{"formula": "SnPAsO₆", "sg": "P312, No. 149", "xc": "SOGGA", "bulk modulus B_0 [GPa]": 140}
{"formula": "CaGa₄", "sg": "I4/mmm, No. 139", "xc": "vdW-DF", "V/N [A^3/atom]": 22.5}